Computed values

With r2SCAN+rVV10, we obtain for antipolar orthorhombic (Pbca) Hf0.5Zr0.5O2 with Sc on 6.25% of the cation sites and P on 6.25% of the cation sites (stress-free, one quasi-random Hf14Zr14Sc2P2O64 cell) an effective coordination number of P of 4.0, a mean bond length of phosphorus atoms of 1.563 Å, an effective coordination number of O of 3.1 and a mean bond length of oxygen atoms of 2.055 Å.